When a ruthenium-for-niobium substitution in monoclinic AlNbO₄ (1 in every 6 substituted) is calculated with HSE, the theoretical largest energy gap near the Fermi level is 2.774 eV, the theoretical energy separation between the highest filled and lowest empty states is 2.774 eV, the net μ_spin per cell is 3 μ_B and the largest atomic spin magnetic moment is 1.548 μ_B.
When a neutral lithium interstitial defect in IrLa₂NaO₆ (space group P2₁/c) (simulation box of 40 atoms) is calculated with HISS, the theoretical largest energy gap near the Fermi level is 1.302 eV, the theoretical energy separation between the highest filled and lowest empty states is 1.262 eV, the net μ_spin per cell is 7 μ_B and the largest atomic spin magnetic moment is 1.129 μ_B.
When CdMgSe₂ (space group Pmc2₁) is calculated with BLYP+D3, the theoretical largest energy gap near the Fermi level is 1.832 eV and the theoretical energy separation between the highest filled and lowest empty states is 1.832 eV.
When AgC₂N₃ (space group Pnma) is calculated with DD-PBE0, the theoretical largest energy gap near the Fermi level is 5.680 eV and the theoretical energy separation between the highest filled and lowest empty states is 5.680 eV.
When a neutral sulfur self-interstitial in GaIn₇S₂Se₆ (space group P3m1) (simulation box of 48 atoms) is calculated with rVV10, the theoretical largest energy gap near the Fermi level is 0.234 eV and the theoretical energy separation between the highest filled and lowest empty states is 0.234 eV.
We ran HSE on O₂Si (space group Pnnm) and found that its theoretical largest energy gap near the Fermi level is 7.381 eV and its theoretical energy separation between the highest filled and lowest empty states is 7.381 eV. Measurements on O2Si (phase not stated) find a band gap of 9.2 eV.
When La2PbSnO6 (space group R3) is calculated with B3LYP, the theoretical largest energy gap near the Fermi level is 4.317 eV and the theoretical energy separation between the highest filled and lowest empty states is 4.317 eV.
When Cu substituting for Mg in MgIn2O4 (space group Imma) (1 in 4) is calculated with HSE (remark: doubtful: the result may owe much to the strain of another method's geometry), the theoretical largest energy gap near the Fermi level is 1.872 eV and the theoretical energy separation between the highest filled and lowest empty states is 1.872 eV.